Simulation summary

At the r2SCAN level, grain-boundary Ca in bcc Mo, S3 (112)[11̄0] symmetric tilt boundary (areal solute density 1/0.73 nm⁻²) (remark: not checked against measurements) shows a FS segregation energy with the solute staying at the site exposed by cleavage, substitutional site in bulk Mo as zero (negative = bound) of -3.73 eV.

At the r2SCAN level, Pt at the Mo(110)/TiN(111) coincidence interface with Ti-terminated TiN (one solute per 0.98 nm² of interface, lattice-matched at 14:13 surface cells with a 0.8° twist, mismatch strain of 0.2% and -2.7% taken up by TiN) (remark: not checked against measurements; an idealized interface, with no sites tried inside the TiN) shows a free-surface segregation energy of a solute from a substitutional site in bulk Mo to the TiN fracture surface (negative if bound) of -1.45 eV.